AlN(10-10) with NH$_{2}$ and H coadsorbed one per site on all first-layer Al and N atoms respectively, band of the antisymmetric Si-C stretch of CH3 bonded to Si (mixed with the rock of CH3 bonded to Si; 2 modes per cell) at the reacting site after the step N-H* + SiMe3(NMe2) → N-SiMe3* + HNMe2, 0.9 nm² cell by rev-vdW-DF2 (remark: the product may have lower forms) => intensity-weighted band centre (harmonic) 665 cm^-1
α-cristobalite SiO$_{2}$(101) with a single-silanol density of 4.9 nm⁻², band of the O-H stretch of OH bonded to Hf (one mode per cell) at the reacting site after the step Hf-O-H* + ZnEt2 → Hf-O-ZnEt* + C2H6 (earlier: HfCl4 binds at O-H and loses Cl as HCl, then H2O replaces the grafted group's Cl with OH, releasing HCl (three times)), 1.6 nm² cell by r2SCAN+rVV10 (remark: such values missed their lab check in r2SCAN+rVV10; the product may have lower forms) => ω$_{harm}$ 3863 cm^-1, Morse-corrected vibrational frequency 3677 cm^-1, ν̃_harm with H replaced by ²H 2814 cm^-1
Sc-V co-doped Pbcn HfO$_{2}$ (3.12 cat.% Sc, 3.12 cat.% V), stress-free, one quasi-random Hf30ScVO64 cell by DFT (LDA) (remark: not checked against measurements) => smallest of the three pseudocubic lattice parameters 4.868 Å, second-longest pseudocubic lattice parameter 5.130 Å, longest pseudocubic lattice parameter 5.635 Å
gaseous RhF(NH2), name: amidofluororhodium by binary-encounter-Bethe (BEB) theory on G0W0 levels//ωB97X-D3(BJ) (remark: not checked against measurements; a ground state's spin is unsure) => total electron ionization (EI) cross-section maximum 10.2 Å², electron energy at the ionization cross section maximum 86 eV
ligand substitution in aqueous medium ([Hf(OH)$_{4}$(H$_{2}$O)$_{2}$] + C$_{6}$H$_{13}$NO$_{4}$ ⇄ [Hf(C$_{6}$H$_{10}$NO$_{4}$)(OH)(H$_{2}$O)$_{2}$] + 3 H$_{2}$O), ligand, in any protonation state: bicinate by PBE0-D3(BJ)/SMD//B3LYP-D4 with no outer waters (remark: not checked against measurements, and ωB97M-V/SMD's mean absolute error on binding constants is 9.3 log units) => log K value for the reaction at 25 °C 7.9
Ga-O bond breaking by H$_{2}$O$_{2}$(aq), without O-O scission, in Ga$_{2}$O$_{3}$ modeled as a GaCl$_{2}$(H$_{2}$O)-OGa(OH)$_{2}$(H$_{2}$O) cluster, 3 further explicit waters, etchant at 1 mol/L, a path on which the metal first binds the new group by ωB97M-V/SMD//B3LYP-D4 (remark: this method missed its lab check; the metal has fewer neighbors than in many solids, so may react far more easily than its film; the metal may hold too few waters; ωB97M-V's barriers on metals are below measured ones; forms with a further bridge, which can be much lower, were left out) => ΔE‡_elec(gas) contribution to ΔG‡ (25 °C) 68.4 kJ/mol, implicit solvation term in ΔG‡ (25 °C) -49.3 kJ/mol, ΔZPVE term in ΔG‡ (25 °C) 6.2 kJ/mol, thermal enthalpy component of the free energy barrier at 25 °C -3.2 kJ/mol, -TΔS term in the Gibbs free energy barrier at 25 °C 8.8 kJ/mol
gaseous Zr(SiMe3)(OMe)3, name: trimethoxo(trimethylsilyl)zirconium by B2GP-PLYP-D3(BJ)//ωB97X-D3(BJ) (remark: not checked against measurements; the ion is at best metastable; a dipole-bound anion wouldn't show in this basis) => adiabatic electron affinity EA_ad -0.19 eV
H$_{2}$F$_{3}$⁻-mediated Si–N bond breaking in the Si(NH$_{2}$)(OH)$_{2}$-N(SiH$_{3}$)$_{2}$ cluster model of silicon nitride in water, 3 further explicit waters, etchant at 1 mol/L, associative path by PBE0-D3(BJ)/SMD//B3LYP-D4 (remark: this method missed its lab check) => ΔG(INT3, adduct) vs. separated reactants at 25 °C -19.6 kJ/mol, ΔG$_{PC}$ relative to isolated reactants (T = 25 °C) -63.1 kJ/mol
substrate-free film of 4 cation layers cut parallel to (110) from crystalline GeO$_{2}$ of the α-PbO$_{2}$ structure type (Pbcn), indexed on a 4.3 × 5.3 × 4.8 Å cell, with 2 H2O taken up on each face per 33 Å² cell by PBEsol on r2SCAN+rVV10 geometries (remark: the same calculation in r2SCAN+rVV10 missed its lab check) => surface energy γ (mean of both faces, relative to the crystal and free H2O at 0 K) -0.5 J/m², adsorption energy per H$_{2}$O relative to the bare film (negative if favorable) -1.880 eV
monoclinic HfO$_{2}$, pair made of fluorine incorporated on the oxygen sublattice and titanium incorporated on the hafnium sublattice (F$_\text{O}$–Ti$_\text{Hf}$), charge 0, spin 1/2, on the O site with 3 Hf at a mean 2.08 Å, about C1 symmetry, nucleus: O with 1 Ti at 2.10 Å and 3 Hf at 2.13 to 2.23 Å, 2.1 Å from the atom with the most spin by DFT-HSE06 => ¹⁷O HFC principal value A$_{ii}$ (lowest in magnitude) -1.58 MHz, oxygen-17 hyperfine interaction tensor eigenvalue with the middle absolute value 4.32 MHz, oxygen-17 hyperfine interaction tensor eigenvalue farthest from zero 5.15 MHz, core correction A$_{1c}$ to the ¹⁷O Fermi-contact hyperfine coupling 0.58 MHz
the gas-phase ion-pair formation e⁻ + GeMe(NMe2) → GeMe⁻ + NMe2⁺ (rearranged) + e⁻ by CCSD(T)//ωB97X-D3(BJ) (remark: not checked against measurements) => thermochemical threshold E$_{th}$(0 K) 8.30 eV
RhAl (#221), randomly placed F atoms on Rh sites, 11.8 per 100 lattice sites, or 24% of the Rh sites by DFT-PBEsol (remark: the lattice partly rebuilt itself on relaxing) => theoretical density 6.86 g/cm^3, volume change relative to the perfect crystal with the same number of lattice sites (uncertainty at least 0.5 percentage points) 1.6 %
amorphous oxide with a metal composition of In:Ga:Zn = 1:3:6, Zn atom (bonded to 4 O; 3.53 Å from the defect) at an O vacancy (charge 0; the missing O was bonded to 1 Ga and 3 Zn; nearest metals Ga at 1.6 Å, Zn at 1.7 Å, Zn at 1.8 Å, Zn at 2.7 Å and Zn at 3.0 Å) by DFT-r2SCAN (remark: such values missed their lab check; a learned potential made the glass) => ⁶⁷Zn quadrupole coupling constant (C_Q) 15.3 MHz, EFG asymmetry parameter η 0.56
reaction Mo(N(CH3)2)4* → Mo(N(CH3)2)3* + N(CH3)2* on Mo/Si-terminated tetragonal MoSi2(110) by rev-vdW-DF2 => length of the breaking Mo-N bond in the transition state 3.86 Å, abs(ν$_{imag}$) at the TS, rigid slab 205 cm^-1, net Bader charge on the adsorbate in the activated complex -0.49 e, zero-point energy contribution to the forward activation barrier -0.05 eV
cyclo[CCHCHCHCH]* on Si/Ti-terminated Ti$_{5}$Si$_{3}$(0001) by rev-vdW-DF2 (remark: the program warned about an electronic state) => smallest bond length between C of the adsorbate and Ti of the surface 2.20 Å, longest carbon-carbon bond length in the adsorbate 1.45 Å, longest C-H bond length in the adsorbate 1.10 Å
rutile SnO2 (P42/mnm), interstitial O, net spin 1 μB at charge +1 and 0 μB at charge 0 by DD-r2SCAN (remark: such values missed their lab check) => relaxation energy in charge state +1, from the equilibrium geometry of charge state 0 1.48 eV, S (q = +1, from the q = 0 geometry) 56, effective mode energy in charge state +1, one-dimensional +1/0 configuration coordinate 23 meV, relaxation energy in charge state 0, from the equilibrium geometry of charge state +1 1.79 eV, S (q = 0, from the q = +1 geometry) 55, effective mode energy in charge state 0, one-dimensional +1/0 configuration coordinate 30 meV